DFT results

Within LDA+SOC, CuAuLi8 (space group I41/a) (+1% biaxial strain in the (001) plane, other dimensions held) is found to have a DOS within ~0.4 eV of E_F of 0.359 states/eV per atom, an E_strain of 0.664 meV/atom and an average in-plane stress (tensile positive) of 0.664 GPa.

MnFe8Pt2Pd (space group Amm2) was studied in r2SCAN+rVV10 (remark: not the ground state), where its DOS within ~0.4 eV of E_F equals 0.725 states/eV per atom, its spin polarization near E_F equals -64.51 % and its highest spin moment of any atom equals 3.853 μB.

Nb4WCr3N4 (space group Amm2) was studied in PBEsol, where its DOS within ~0.4 eV of E_F equals 0.375 states/eV per atom, its G_VRH equals 176.9 GPa, its Young's modulus (Voigt–Reuss–Hill average) equals 446.2 GPa, its ν_VRH equals 0.261, its longitudinal sound speed in the polycrystalline material equals 7.613 km s⁻¹ and its speed of sound (shear waves, polycrystal) equals 4.328 km s⁻¹.

Within rev-vdW-DF2, YSbS (space group Pmmn) (using the YAsS cell parameters) is found to have a DOS within ~0.4 eV of E_F of 0.091 states/eV per atom.

Mn5Ga2Ge (space group I-4m2) (+2% biaxial strain in the (001) plane, other dimensions held) was studied in HSE06 (remark: not the ground state), where its DOS within ~0.4 eV of E_F equals 0.399 states/eV per atom and its highest spin moment of any atom equals 4.499 μB.

Within r2SCAN, Sn3GeSi8 (space group Cm) (-2.25% uniaxial strain parallel to [001]) is found to have a DOS within ~0.4 eV of E_F of 0.081 states/eV per atom, an E_strain of 4.443 meV/atom and a uniaxial stress (tension positive) of -2.452 GPa.

Within PBEsol, Ni7AuSn8 (space group P-3m1) is found to have a DOS within ~0.4 eV of E_F of 0.475 states/eV per atom, a G_VRH of 50.59 GPa, a Young's modulus (Voigt–Reuss–Hill average) of 133.6 GPa, an elastic modulus C11 of 170.5 GPa, an elastic modulus C12 of 109.1 GPa and an elastic modulus C13 of 86.46 GPa.

Pb5Se6 (space group C2/m) (using the Sn5Se6 cell parameters) was studied in OFR2, where its DOS within ~0.4 eV of E_F equals 0.523 states/eV per atom.